Simulation summary

At the DFT-PBEsol level, Li1 Nb1 S3 [Amm2, #38] shows a density of 2.866 g/cm^3, a mean NN distance of 2.286 Å, an a of 4.544 Å, a cell length b of 6.664 Å, a c-axis lattice parameter of 7.501 Å and a mean distance between the lithium site and the 11 closest atoms of 3.369 Å.

At the DFT-PBEsol level, Cl6 In1 Na2 Sc1 [R3, #146] (R3 order with 38% unlike pairs) shows a density of 2.630 g/cm^3, a mean NN distance of 2.597 Å, an a of 7.086 Å and a c-axis lattice parameter of 36.46 Å.

At the DFT (r2SCAN) level, Ir1 Ni1 Sn8 [C222, #21] shows a density of 8.696 g/cm^3, a mean NN distance of 2.720 Å, an a of 6.333 Å, a cell length b of 11.53 Å, a c-axis lattice parameter of 6.281 Å and a mean distance between the iridium site and the 8 closest atoms of 2.762 Å.

At the DFT (r2SCAN) level, O6 Ru1 Sr2 Ti1 [Fm3̄m, #225] shows a density of 5.812 g/cm^3, a mean NN distance of 2.113 Å, an a of 7.831 Å and a mean distance between the ruthenium site and the 6 closest atoms of 1.969 Å.

At the DFT (r2SCAN) level, ordered GaSb₀.₅As₀.₅ [Imm2, #44] shows a density of 5.125 g/cm^3, a mean NN distance of 2.514 Å, an a of 8.368 Å, a cell length b of 10.18 Å and a c-axis lattice parameter of 10.22 Å.

At the DFT-PBEsol level, N1 O1 Sn6 [R3̄, #148] shows a density of 7.293 g/cm^3, a mean NN distance of 2.426 Å, an a of 5.801 Å, a c-axis lattice parameter of 17.40 Å and a mean distance between the tin site and the 2 closest atoms of 2.446 Å.

At the hybrid DFT (HSE06) level, Mg2HfGeO6 [R3] (R3 order with 23% unlike pairs) shows a density of 6.257 g/cm^3, a mean NN distance of 1.930 Å, an a of 5.168 Å and a c-axis lattice parameter of 27.24 Å.

According to r2SCAN+D3(BJ), O2 W1 [R3m, #160] has a density of 10.45 g/cm^3, a mean NN distance of 2.041 Å, an a of 2.821 Å and a mean distance between the tungsten site and the 6 closest atoms of 2.041 Å. Measurements on O2 W1 (monoclinic, P21/c) find a density of 10.8 g/cm³ (298 K).

According to DFT (r2SCAN), Sc3Ni2Al [P4/mmm] has a density of 4.570 g/cm^3, a mean NN distance of 2.751 Å, an a of 3.183 Å, a c-axis lattice parameter of 10.01 Å and a mean distance between the aluminum site and the 14 closest atoms of 3.087 Å.

According to r2SCAN+rVV10, Cu1 S3 Sn1 [P2₁/m, #11] has a density of 4.142 g/cm^3, a mean NN distance of 2.341 Å, an a of 6.793 Å, a cell length b of 3.571 Å, a c-axis lattice parameter of 9.361 Å and a cell angle beta (conventional cell) of 100.5 degrees.

According to DFT-PBEsol, Pt2 Ti1 [I4₁/amd, #141] has a density of 16.27 g/cm^3, a mean NN distance of 2.709 Å, an a of 3.881 Å, a c-axis lattice parameter of 23.75 Å and a mean distance between the titanium site and the 12 closest atoms of 2.769 Å.

According to hybrid DFT (HSE06), ordered Mg₀.₅Cd₀.₅Te₀.₂₅Se₀.₇₅ [Pm, #6] has a density of 4.528 g/cm^3, a mean NN distance of 2.627 Å, an a of 7.532 Å, a cell length b of 8.726 Å, a c-axis lattice parameter of 7.549 Å and a cell angle beta (conventional cell) of 109.4 degrees.

At the DFT (r2SCAN) level, Ge2 Mo1 [P6₂22, #180] shows a density of 8.876 g/cm^3, a mean NN distance of 2.648 Å, an a of 4.807 Å, a c-axis lattice parameter of 6.767 Å and a mean distance between the molybdenum site and the 10 closest atoms of 2.725 Å. Experiment gives Ge2 Mo1 (β, MoSi2 type, I4/mmm) a density of 8.91 g/cm³ (calculated from X-ray cell).

At the DFT-PBEsol level, Ni2CoAl3 [P4/mmm] shows a density of 6.150 g/cm^3, a mean NN distance of 2.465 Å, an a of 2.826 Å, a c-axis lattice parameter of 8.697 Å and a mean distance between the nickel site and the 14 closest atoms of 2.638 Å.

According to DFT-PBEsol, Fe2 Te3 [R3̄, #148] has a density of 8.248 g/cm^3, a mean NN distance of 2.523 Å, an a of 6.609 Å, a c-axis lattice parameter of 15.79 Å and an average distance from the Fe site to its first coordination shell of 2.573 Å.

At the DFT (r2SCAN) level, Ba1 Cd1 Sb2 [P4/nmm, #129] shows a density of 6.292 g/cm^3, a mean NN distance of 3.178 Å, an a of 4.575 Å, a c-axis lattice parameter of 12.44 Å and a mean distance between the cadmium site and the 4 closest atoms of 2.938 Å. When Ba1 Cd1 Sb2 (SrZnBi2 type, I4/mmm) is measured, the density is 6.56 g/cm³ (single crystal, X-ray density, X-ray diffraction).

At the hybrid DFT (HSE06) level, fluoroperovskite TlCaF₃ (remark: doubtful: two programs disagree under PBEsol) shows a density of 5.528 g/cm^3, a mean NN distance of 2.431 Å, an a of 4.491 Å and a mean distance between the calcium site and the 6 closest atoms of 2.245 Å.

According to DFT (r2SCAN), Ir1 O3 Ti1 [R3c, #161] has a density of 8.846 g/cm^3, a mean NN distance of 1.989 Å, an a of 5.024 Å, a c-axis lattice parameter of 14.85 Å and a mean distance between the iridium site and the 6 closest atoms of 2.100 Å.

At the hybrid DFT (HSE06) level, HfSn3O8 [P422] shows a density of 8.320 g/cm^3, a mean NN distance of 2.026 Å, an a of 5.136 Å, a c-axis lattice parameter of 5.013 Å and an average distance from the Sn site to its first coordination shell of 2.096 Å.

At the DFT-PBEsol level, Fe6 Nb1 Ti5 [Immm, #71] shows a density of 7.320 g/cm^3, a mean NN distance of 2.519 Å, an a of 4.145 Å, a cell length b of 5.867 Å, a c-axis lattice parameter of 12.45 Å and a mean distance between the niobium site and the 8 closest atoms of 2.549 Å.

According to DFT (r2SCAN), rocksalt MgS has a density of 2.658 g/cm^3, a mean NN distance of 2.602 Å, an a of 5.203 Å and a minimum distance from Mg to any other atom of 2.602 Å. Measurements on it find a density of 2.7 g/cm³ and a = 5.203 Å (rock salt, 300 K, X-ray diffraction).

According to DFT (r2SCAN), LuScO3 [R3m] has a density of 6.725 g/cm^3, a mean NN distance of 2.090 Å, an a of 3.507 Å, a c-axis lattice parameter of 18.63 Å and a mean distance between the lutetium site and the 6 closest atoms of 2.270 Å.

At the DFT-PBEsol level, Eu3TiPt4 [P4/mmm] shows a density of 13.31 g/cm^3, a mean NN distance of 2.901 Å, an a of 3.333 Å, a c-axis lattice parameter of 14.42 Å and a mean distance between the titanium site and the 8 closest atoms of 2.724 Å.

At the DFT (r2SCAN) level, V12W2SiGe [Fm-3] shows a density of 8.219 g/cm^3, a mean NN distance of 2.455 Å, an a of 9.556 Å and a mean distance between the tungsten site and the 12 closest atoms of 2.670 Å.

According to DFT (r2SCAN), Mo1 Ti4 [R3̄m, #166] has a density of 5.726 g/cm^3, a mean NN distance of 2.600 Å, an a of 4.577 Å, a c-axis lattice parameter of 13.78 Å and an average distance from the Ti site to its first coordination shell of 2.907 Å.

According to DFT (r2SCAN), Fe1 Ir1 La1 Sn2 [I4̄m2, #119] (remark: not the ground state) has a density of 9.258 g/cm^3, a mean NN distance of 2.788 Å, an a of 4.514 Å, a c-axis lattice parameter of 10.99 Å and a mean distance between the tin site and the 4 closest atoms of 2.609 Å.

At the DFT-PBEsol level, WCo2Ni2Al5 [R3m] shows a density of 7.469 g/cm^3, a mean NN distance of 2.451 Å, an a of 4.087 Å, a c-axis lattice parameter of 25.54 Å and a mean distance between the tungsten site and the 8 closest atoms of 2.590 Å.

At the DFT (r2SCAN) level, Cd5 Sc4 Ta1 [P4/mmm, #123] shows a density of 7.282 g/cm^3, a mean NN distance of 3.003 Å, an a of 3.497 Å, a c-axis lattice parameter of 17.21 Å and a mean distance between the tantalum site and the 8 closest atoms of 2.953 Å.

At the DFT (r2SCAN) level, MnBi2O6 [P-31m] (remark: not the ground state) shows a density of 8.375 g/cm^3, an a of 5.477 Å, a c-axis lattice parameter of 4.342 Å and a mean distance between the bismuth site and the 6 closest atoms of 2.233 Å.

According to hybrid DFT (HSE06), AgCd2AlS4 [C2] has a density of 4.332 g/cm^3 and a mean NN distance of 2.373 Å.

According to DFT (r2SCAN), CdAu5Zn2 [I4/mmm] has a density of 14.90 g/cm^3, a mean NN distance of 2.817 Å, an a of 6.697 Å, a c-axis lattice parameter of 6.103 Å and a mean distance between the gold site and the 14 closest atoms of 3.002 Å.

At the rev-vdW-DF2 level, P1 Pb1 [P3̄m1, #164] shows a density of 8.127 g/cm^3, a mean NN distance of 2.796 Å, an a of 3.384 Å, a c-axis lattice parameter of 9.817 Å and a mean distance between the lead site and the 4 closest atoms of 3.293 Å.